When CrFe2SnC (C2/m) is calculated with r2SCAN with spin–orbit coupling, the orbital moments (spins along b, Cr) is -0.010 μB, the orbital moments (spins along b, Sn) is 0.004 μB, the orbital moments (spins along [1 0 0.28], Cr) is -0.013 μB, the orbital moments (spins along [1 0 0.28], Fe) is 0.055 μB and the orbital moments (spins along [1 0 0.28], Sn) is -0.003 μB.
We ran r2SCAN with spin–orbit coupling on FeRhPt2 (P4/mmm, no. 123) and found that its orbital moments (spins along c, Rh) is 0.056 μB, its orbital moments (spins along c, Pt) is 0.057 μB, its orbital moments (spins along a, Fe) is 0.072 μB, its orbital moments (spins along a, Rh) is 0.042 μB and its orbital moments (spins along a, Pt) is 0.059 μB.
When LaFe2Si2 (I4/mmm) is calculated with r2SCAN with spin–orbit coupling, the orbital moments (spins along [1 −1 0], Fe) is 0.068 μB and the orbital moments (spins along [110], Fe) is 0.059 μB.
When ThCo2As2 (P4/nmm, no. 129) is calculated with r2SCAN with spin–orbit coupling, the orbital moments (spins along c, Th) is -0.025 μB and the orbital moments (spins along a, Th) is -0.022 μB.
We ran r2SCAN with spin–orbit coupling on YCo6Zn6 (Immm, no. 71) and found that its orbital moments (spins along c, Y) is -0.007 μB and its orbital moments (spins along a, Y) is -0.009 μB.
When TiFe14Ge (Cmmm) is calculated with r2SCAN with spin–orbit coupling, the orbital moments (spins along c, Ti) is -0.017 μB and the orbital moments (spins along b, Ti) is -0.016 μB.
We ran r2SCAN with spin–orbit coupling on Mn2Pd2Au3 (C2/m, no. 12) and found that its orbital moments (spins along [−0.02 1 −0.01], Mn) is 0.010 μB, its orbital moments (spins along [−0.02 1 −0.01], Pd) is 0.001 μB, its orbital moments (spins along [1 0.08 0.33], Mn) is 0.006 μB and its orbital moments (spins along [1 0.08 0.33], Pd) is 0.005 μB.
When Cu2MnSnTe2S2 (C2, no. 5) is calculated with r2SCAN with spin–orbit coupling, the orbital moments (spins along [0.52 0 1], Mn) is 0.021 μB and the orbital moments (spins along b, Mn) is 0.012 μB.
When ZrCr2CP (Cmcm, no. 63) is calculated with r2SCAN with spin–orbit coupling, the orbital moments (spins along [0 0.61 1], Cr) is 0.001 μB and the orbital moments (spins along a, Cr) is -0.002 μB.
We ran r2SCAN with spin–orbit coupling on Mo5CoRh6 (Immm) and found that its orbital moments (spins along b, Co) is 0.086 μB.
We ran r2SCAN with spin–orbit coupling on VCrC2 (R-3m) and found that its orbital moments (spins along [0.50 1 −0.08], V) is -0.002 μB and its orbital moments (spins along [0.50 1 −0.08], Cr) is -0.016 μB.
We ran r2SCAN with spin–orbit coupling on CuNiSe2 (Pc, no. 7) and found that its orbital moments (spins along b, Ni) is 0.047 μB and its orbital moments (spins along [1 0 0.36], Ni) is 0.043 μB.
When V2Mn (Cmcm, no. 63) is calculated with r2SCAN with spin–orbit coupling, the orbital moments (spins along b, Mn) is 0.011 μB and the orbital moments (spins along a, Mn) is 0.012 μB.
We ran r2SCAN with spin–orbit coupling on BaNiCrS3 (Cmcm, no. 63) and found that its orbital moments (spins along b, Cr) is -0.025 μB and its orbital moments (spins along c, Cr) is -0.019 μB.
When Mn2RuN (R3m, no. 160) is calculated with r2SCAN with spin–orbit coupling, the orbital moments (spins along [1 0.50 −0.03], Ru) is 0.033 μB, the orbital moments (spins along [1 0.50 −0.03], N) is -0.003 μB, the orbital moments (spins along b, Ru) is 0.025 μB and the orbital moments (spins along b, N) is 0.001 μB.
When Fe2NiCuN (P4/mmm, no. 123) is calculated with r2SCAN with spin–orbit coupling, the orbital moments (spins along c, Fe) is 0.057 μB and the orbital moments (spins along [110], Fe) is 0.046 μB.
When Hf2Ti3Fe2 (C2/m) is calculated with r2SCAN with spin–orbit coupling, the orbital moments (spins along [1 0 −0.02], Hf) is -0.001 μB, the orbital moments (spins along [1 0 −0.02], Fe) is 0.020 μB, the orbital moments (spins along b, Hf) is -0.005 μB and the orbital moments (spins along b, Fe) is 0.022 μB.
When CoRhPt2 (Cmmm, no. 65) is calculated with r2SCAN with spin–orbit coupling, the orbital moments (spins along b, Rh) is 0.037 μB, the orbital moments (spins along b, Pt) is 0.057 μB, the orbital moments (spins along a, Co) is 0.064 μB and the orbital moments (spins along a, Rh) is 0.038 μB.
When VCoRhZn (F-43m, no. 216) is calculated with r2SCAN with spin–orbit coupling, the orbital moments (spins along c, Rh) is 0.012 μB.
We ran r2SCAN with spin–orbit coupling on La3Fe2Ga3 (C2/m) and found that its orbital moments (spins along [0.08 0 1], Fe) is 0.050 μB and its orbital moments (spins along [1 0 −0.45], Fe) is 0.043 μB.
When Fe2Rh5Ga (Pbam) is calculated with r2SCAN with spin–orbit coupling, the orbital moments (spins along a, Fe) is 0.060 μB and the orbital moments (spins along b, Fe) is 0.060 μB.
When Zr2CrPt (P4/mmm) is calculated with r2SCAN with spin–orbit coupling, the orbital moments (spins along a, Zr) is -0.008 μB, the orbital moments (spins along a, Cr) is -0.005 μB and the orbital moments (spins along a, Pt) is 0.000 μB.
We ran r2SCAN with spin–orbit coupling on Sc4CoPt3 (I4/mmm, no. 139) and found that its orbital moments (spins along c, Sc) is -0.015 μB and its orbital moments (spins along a, Sc) is -0.012 μB.
We ran r2SCAN with spin–orbit coupling on Co2NiInN (P4/mmm, no. 123) and found that its orbital moments (spins along a, In) is -0.002 μB.